Simulation summary

* Cu₂ScP₂ (P3̄m1): r2SCAN theoretical electronic band gap 0.00 eV
* Ta8Cr (I4/mmm): r2SCAN nearest-neighbour bond length d(Ta–Cr) 2.78 Å, Ta–Ta nearest-neighbor distance 2.82 Å
* ZrYLi₂F₈ (I4̄): r2SCAN density of states effective mass for electrons 9.9 m_0, Nc at room temperature 7.8e+20 cm^-3, energy difference from the first conduction band to the next with the same spin 0.66 eV, ΔE from CBM to opposite-spin CBM 0.65 eV, hole density-of-states effective mass 20 m_0, effective density of states in the valence band at room temperature 2.2e+21 cm^-3
* Co3Mn3Nb2O16 (P1): r2SCAN+U nearest-neighbour bond length d(Co–O) 1.86 Å, nearest-neighbour bond length d(Mn–O) 1.86 Å, nearest-neighbour bond length d(Nb–O) 1.88 Å
* RhPdTe (P2₁/m): r2SCAN nearest-neighbour bond length d(Rh–Te) 2.59 Å, nearest-neighbour bond length d(Pd–Te) 2.66 Å
* AuLi₂NaO₂ (Pnnm): r2SCAN shifted to the HSE06 gap with spin–orbit coupling refractive index for 589 nm light polarised parallel to the a-axis 2.08, b-axis refractive index at 589 nm 2.14, real part of the refractive index for E ∥ c at 589 nm 2.32
* InAu₂Mg₂ (P4/mbm): r2SCAN ρλ figure of merit along the worst transport axis 13.0 ×10⁻¹⁶ Ω m²
* Mg2Ag7Zn2 (Imm2): r2SCAN atomic volume 17.3 Å³ per atom